We ran DFT-HSE06 on CsIO₆Ti(112̄0) (#149) (5.2-Å-thick slab) and found that its surface energy σ is 0.44 J/m².
When the (001) face of manganese disilicide (MnSi₂) (#139) (3.7-Å-thick slab) is calculated with DFT (LDA) (remark: doubtful: it includes the strain energy of another functional's geometry), the surface energy σ is 2.49 J/m².
When the (100) surface of V5Ru2 (C2/m) (9.3 Å film) is calculated with DFT-PBEsol, the calculated energy band gap is 0.00 eV.
When Ag₂GeS₄Sr(001) (#23) (3.8-Å-thick slab) is calculated with mBEEF, the E_vac − E_VBM is 5.90 eV.
We ran DFT-PBEsol on In₂TaTi₃ (#123) and found that its stiffness matrix element C33 is 149.8 GPa, its stiffness matrix element C44 is 91.15 GPa, its ν (Hill average) is 0.303, its polycrystalline longitudinal sound velocity is 4.739 km/s, its speed of sound (shear waves, polycrystal) is 2.519 km/s and its θ_D^el is 319.4 K.
When FeNi₅(010) (#65) (5.2-Å-thick slab) is calculated with DFT-PBEsol, the vacuum work function is 4.88 eV.
When Zn(Li) in lithium hexafluoroantimonate (LiSbF₆) (#148) (1 of 4 replaced) is calculated with WC (remark: doubtful), the cell spin magnetic moment is 0.002 μB and the maximum site-projected spin moment is 0.000 μB.
When Co₂Ga₃RhZr₃ (#189) is calculated with PET-OMat-S (machine-learned potential), the G_H is 62.81 GPa, the VRH Young's modulus is 164.4 GPa, the stiffness matrix element C11 is 225.7 GPa, the stiffness matrix element C12 is 89.07 GPa, the stiffness matrix element C13 is 122.6 GPa and the stiffness matrix element C33 is 170.8 GPa.
When BiLaO₂Se(010) (#11) (4.1-Å-thick slab) is calculated with r2SCAN+D4, the electron affinity is 1.94 eV.
When scheelite scandium vanadate(101) (4.4-Å-thick slab) is calculated with MACE-MPA-0 (machine-learned potential), the surface energy σ is 0.35 J/m².
When Cu(Pt) (site 2 of 3) in AlPt₄Sr₂Zn₃ (#115) (12.5% Cu doping) is calculated with vdW-DF3-opt2, the density of states N(E) averaged over approximately E_F ± 0.4 eV is 0.394 states/eV per atom.
When a film, in (001) orientation, of thorium mononitride (ThN) (approximately 13 Å thick) is calculated with DFT-PBEsol, the calculated energy band gap is 0.00 eV.
When the (010) face of tribarium tungstate (Ba₃WO₆) (#12) (12.1-Å-thick slab) is calculated with HSE12, the electron affinity is 1.61 eV.
We ran DFT-r2SCAN on Bi₄CaY₃(110) (#13) (11.2-Å-thick slab) and found that its vacuum work function is 4.43 eV.
When a neutral Ba vacancy (site 2 of 2) in Ba2NiP (R3m) (28-atom cell, from the pure elements) is calculated with DFT-HSE06 (remark: doubtful: it includes the strain energy of another functional's geometry), the defect formation enthalpy ΔH_f is 1.85 eV.
We ran DFT-r2SCAN on the (10-10) surface of ZrCoC (P-62m) (15.4 Å film) and found that its vacuum work function is 3.32 eV.